Calculated properties

crystal  symmetry  functional  result
In3P2As  #8  GFN1-xTB (tight binding)  atomic volume 27.1 A^3/atom
TiCoY2O6  #225  PBEsol  N(EF) 0.248 states/eV per atom; DOS spin polarization near EF 79.82 %; largest local magnetic moment (spin contribution) 0.710 μ_B
wurtzite indium phosphide  #186  PBE+D2  min. optical phonon freq. at Γ (imag. as negative) 46.05 cm⁻¹
In2Au3Sb  #12  PBE  density of states within about 0.2 eV of the Fermi energy 0.393 states/eV per atom